DFT results

Compound; Space group; Functional; Hole-band spin splitting [meV]; CB spin splitting [meV]
Ba2Y2Zn8O13; Cm; r2SCAN + SOC; 0.00; 0.00
GeH2SI2; Cmc21; r2SCAN + SOC; 12; 8